At the DFT (r2SCAN) level, rhombohedral Ce1 P2 Y1 (space group R-3m) shows an absorption cross section per unit volume of a small sphere in water from 400 to 700 nm of 12 μm²/μm³ and an absorption cross section per unit volume of a small sphere in water from 700 to 1350 nm of 2.9 μm²/μm³.

At the DFT (r2SCAN) level, hexagonal Tc2 Tm1 (space group P63/mmc) shows an absorption cross section per unit volume of a small sphere in water from 400 to 700 nm of 12 μm²/μm³ and an absorption cross section per unit volume of a small sphere in water from 700 to 1350 nm of 3.0 μm²/μm³.

According to DFT (r2SCAN), orthorhombic Ag6 La5 Y1 (space group Cmmm) has an absorption cross section per unit volume of a small sphere in water from 400 to 700 nm of 27 μm²/μm³ and an absorption cross section per unit volume of a small sphere in water from 700 to 1350 nm of 7.6 μm²/μm³.

According to DFT (r2SCAN), cubic Ir1 Nb6 Ta1 (space group Pm-3) has an absorption cross section per unit volume of a small sphere in water from 400 to 700 nm of 10 μm²/μm³ and an absorption cross section per unit volume of a small sphere in water from 700 to 1350 nm of 3.4 μm²/μm³.

According to DFT (r2SCAN), tetragonal Ga1 In10 Sn4 (space group I4/m) has an absorption cross section per unit volume of a small sphere in water from 400 to 700 nm of 9.4 μm²/μm³ and an absorption cross section per unit volume of a small sphere in water from 700 to 1350 nm of 2.3 μm²/μm³.

At the DFT (r2SCAN) level, monoclinic In2 La2 Pd1 (space group C2/m) shows an absorption cross section per unit volume of a small sphere in water from 400 to 700 nm of 21 μm²/μm³ and an absorption cross section per unit volume of a small sphere in water from 700 to 1350 nm of 6.3 μm²/μm³.

According to DFT (r2SCAN), tetragonal Bi1 Ga5 Zn1 (space group P4/mmm) has an absorption cross section per unit volume of a small sphere in water from 400 to 700 nm of 4.5 μm²/μm³ and an absorption cross section per unit volume of a small sphere in water from 700 to 1350 nm of 1.1 μm²/μm³.

According to r2SCAN+rVV10, tetragonal Bi4 Cd2 Sr1 Yb1 (space group I4mm) has an absorption cross section per unit volume of a small sphere in water from 400 to 700 nm of 11 μm²/μm³ and an absorption cross section per unit volume of a small sphere in water from 700 to 1350 nm of 6.8 μm²/μm³.

According to r2SCAN+rVV10, AuSiTe (space group Pnma) has an absorption cross section per unit volume of a small sphere in water from 400 to 700 nm of 19 μm²/μm³ and an absorption cross section per unit volume of a small sphere in water from 700 to 1350 nm of 6.9 μm²/μm³.

According to DFT (r2SCAN), hexagonal C3 Zn1 Zr4 (space group P63/mmc) has an absorption cross section per unit volume of a small sphere in water from 400 to 700 nm of 14 μm²/μm³ and an absorption cross section per unit volume of a small sphere in water from 700 to 1350 nm of 8.1 μm²/μm³.

According to r2SCAN+rVV10, monoclinic Se1 Te1 W1 (space group C2/m) has an absorption cross section per unit volume of a small sphere in water from 400 to 700 nm of 6.2 μm²/μm³ and an absorption cross section per unit volume of a small sphere in water from 700 to 1350 nm of 4.2 μm²/μm³.

At the DFT (r2SCAN) level, tetragonal Eu1 Pt2 Si2 (space group I4/mmm) shows an absorption cross section per unit volume of a small sphere in water from 400 to 700 nm of 28 μm²/μm³ and an absorption cross section per unit volume of a small sphere in water from 700 to 1350 nm of 5.4 μm²/μm³.

At the DFT (r2SCAN) level, tetragonal Ge1 Sb1 Zr4 (space group P4/mcc) shows an absorption cross section per unit volume of a small sphere in water from 400 to 700 nm of 15 μm²/μm³ and an absorption cross section per unit volume of a small sphere in water from 700 to 1350 nm of 4.9 μm²/μm³.

At the DFT (r2SCAN) level, orthorhombic Al2 Ca1 Ga4 (space group Cmcm) shows an absorption cross section per unit volume of a small sphere in water from 400 to 700 nm of 9.3 μm²/μm³ and an absorption cross section per unit volume of a small sphere in water from 700 to 1350 nm of 3.5 μm²/μm³.

At the r2SCAN+rVV10 level, rhombohedral As3 Ba1 Sn3 (space group R-3) shows an absorption cross section per unit volume of a small sphere in water from 400 to 700 nm of 6.4 μm²/μm³ and an absorption cross section per unit volume of a small sphere in water from 700 to 1350 nm of 4.5 μm²/μm³.

According to DFT (r2SCAN), hexagonal Al5 La5 Sn1 (space group P-6m2) has an absorption cross section per unit volume of a small sphere in water from 400 to 700 nm of 13 μm²/μm³ and an absorption cross section per unit volume of a small sphere in water from 700 to 1350 nm of 4.3 μm²/μm³.

At the DFT (r2SCAN) level, hexagonal Cu4 Si2 Zr3 (space group P-62m) shows an absorption cross section per unit volume of a small sphere in water from 400 to 700 nm of 13 μm²/μm³ and an absorption cross section per unit volume of a small sphere in water from 700 to 1350 nm of 4.4 μm²/μm³.

At the DFT (r2SCAN) level, Y8P3OSe4 (space group R-3m) shows an absorption cross section per unit volume of a small sphere in water from 400 to 700 nm of 20 μm²/μm³ and an absorption cross section per unit volume of a small sphere in water from 700 to 1350 nm of 16 μm²/μm³.

At the DFT (r2SCAN) level, hexagonal Ga3 Tb1 (space group P63/mmc) shows an absorption cross section per unit volume of a small sphere in water from 400 to 700 nm of 9.2 μm²/μm³ and an absorption cross section per unit volume of a small sphere in water from 700 to 1350 nm of 3.0 μm²/μm³.

At the DFT (r2SCAN) level, hexagonal Al1 Co3 Zr2 (space group P63/mmc) shows an absorption cross section per unit volume of a small sphere in water from 400 to 700 nm of 13 μm²/μm³ and an absorption cross section per unit volume of a small sphere in water from 700 to 1350 nm of 3.6 μm²/μm³.

According to DFT (r2SCAN), orthorhombic Ir2 Sr1 Zn3 (space group Cmcm) has an absorption cross section per unit volume of a small sphere in water from 400 to 700 nm of 24 μm²/μm³ and an absorption cross section per unit volume of a small sphere in water from 700 to 1350 nm of 6.5 μm²/μm³.

According to DFT (r2SCAN), tetragonal La1 Pd8 Pt4 (space group I4/mmm) has an absorption cross section per unit volume of a small sphere in water from 400 to 700 nm of 16 μm²/μm³ and an absorption cross section per unit volume of a small sphere in water from 700 to 1350 nm of 3.8 μm²/μm³.

At the DFT (r2SCAN) level, Y2Co2IrB6 (space group Cmmm) shows an absorption cross section per unit volume of a small sphere in water from 400 to 700 nm of 15 μm²/μm³ and an absorption cross section per unit volume of a small sphere in water from 700 to 1350 nm of 5.1 μm²/μm³.

At the DFT (r2SCAN) level, tetragonal Ge2 La1 Mg4 (space group P42/mnm) shows an absorption cross section per unit volume of a small sphere in water from 400 to 700 nm of 15 μm²/μm³ and an absorption cross section per unit volume of a small sphere in water from 700 to 1350 nm of 5.4 μm²/μm³.